Simulation summary

* L12 Pd3Sn in Pm-3m, Cr substituting for Sn, 1 in 8: DFT (r2SCAN) cell parameter a 3.990 angstrom, mean distance between the dopant and its 12 nearest neighbours 2.801 angstrom, per-atom volume change ΔV/V0 -0.906 %
* ZrTiTa2Si8 in Pmm2: HISS electronic density of states near the Fermi level (within about 0.4 eV) 0.306 states/eV per atom
* V2W in P6_3/mmc, No. 194, (10-10) face, film 4.2 angstroms in thickness: DFT (LDA) electronic density of states near the Fermi level (within about 0.2 eV) 1.878 states/eV per atom
* TaSe2 in P-6m2, No. 187, Cd on the Ta site (site 3 of 3), substituted fraction x = 1/12: r2SCAN+D3(BJ) cell parameter a 3.481 angstrom, cell length c 25.63 angstrom, mean distance between the dopant and its 6 nearest neighbours 2.798 angstrom, per-atom volume change ΔV/V0 1.913 %
* ε-GaSe, Mg on the Se site (site 2 of 2), substituted fraction x = 1/16: rVV10 (remark: doubtful) substitution energy 2.13 eV
* SrAl2Te4 in P4/nbm, No. 125, (101) face, film 7.7 angstroms in thickness: BLYP calculated energy gap 1.78 eV
* MgVN2 in R-3m, (10-10) surface, 5.8 Å film: DFT (r2SCAN) magnetization M 0.25 Bohr magnetons per atom
* MgSc3In in Cmcm, No. 63, (001) face, film 9.3 angstroms in thickness: DFT (PBEsol) electron work function 3.58 eV
* Zn2AlTe4 in P-42m, No. 111, Pb on the Al site, substituted fraction x = 1/4: SCAN+rVV10 electronic density of states near the Fermi level (within about 0.4 eV) 0.526 states/eV per atom
* Ba2CaPt7Al2 in C2/m, Cd substituting for Al, 1 in 6: hybrid DFT (HSE06) electronic density of states near the Fermi level (within about 0.4 eV) 0.303 states/eV per atom
* PdPt2Sb2 in R-3m, No. 166: DFT (PBEsol) (remark: without LO-TO splitting) top zone-centre optical mode 188 cm-1
* CaCoSb2, (101)-oriented film, about 8 Å thick, orientation given in the ordered crystal's axes, with phosphorus in place of the outermost antimony: DFT (LDA) electronic density of states near the Fermi level (within about 0.2 eV) 0.564 states/eV per atom
* Fe4Ni in R-3m, (10-11) surface, 8.4 Å film: DFT (LDA) magnetization M 2.29 Bohr magnetons per atom
* Y2Ir3AuSi4 in C222, neutral Si-on-Au antisite, 40-atom cell: rev-vdW-DF2 electronic density of states near the Fermi level (within about 0.4 eV) 0.505 states/eV per atom
* SrPd2Bi2 in P-1, No. 2: DFT (r2SCAN) electronic density of states near the Fermi level (within about 0.4 eV) 0.449 states/eV per atom
* Ba2SrZn2Ga2 in R-3m: DFT (PBEsol) electronic density of states near the Fermi level (within about 0.4 eV) 0.858 states/eV per atom
* Hf3Ti2S2Se8 in P3m1, neutral Hf vacancy (site 3 of 3), 45-atom cell, from the pure elements: SevenNet-l3i5+D3(BJ) (machine-learned potential) energy of formation 7.26 eV
* Ba3CoC4 in P-1, No. 2: PET-OMat-S (machine-learned potential) volume 21.4 Å^3/atom
* ordered Ga0.6Al0.4P in C2, No. 5, (100) face, film 4.3 angstroms in thickness: HISS calculated minimum vertical band gap 1.672 eV
* La3Rh2In3 in P31m, No. 157, Cd on the In site, substituted fraction x = 1/9: hybrid DFT (HSE06) (remark: doubtful: it includes the strain energy of another functional's geometry) substitution energy 0.32 eV
* La3GeS2 in Immm, No. 71, (100) face, film 8.5 angstroms in thickness: MS0 electronic density of states near the Fermi level (within about 0.2 eV) 0.538 states/eV per atom
* TaNbO5 in P2_1/m, No. 11, (010) face, film 3.8 angstroms in thickness: SevenNet-l3i5 (machine-learned potential) surface formation energy 0.54 J m⁻²
* Cu2ZrS3 in C2/m, No. 12: DFT (PBEsol) CBM effective mass 0.80 mₑ
* CaYO4 in Cm, No. 8, (010) face, film 7.5 angstroms in thickness: DFT (r2SCAN) VBM depth below vacuum 5.25 eV